Within DFT (r2SCAN), the (010) facet of monoclinic PbIn2HgCl4 (C2/m, No. 12) (t_film = 10.8 Å) is found to have an EA of 3.30 eV.